At the PBEsol on HSE06 geometries level, Al on Si's site next to B on Si's site in 3C-SiC in F-43m (3C polytype, charge -1, spin 1/2, about Cs symmetry, nucleus: C with 4 Si at 1.88 to 1.89 Å, 2.97 Å from the atom with the most spin, mean of 2 alike) shows an A_iso(¹³C) of 4.74 MHz, a ¹³C anisotropic hyperfine parameter b (A∥ = a + 2b) of 4.08 MHz and a local spin population from Voronoi analysis of 0.037 electrons.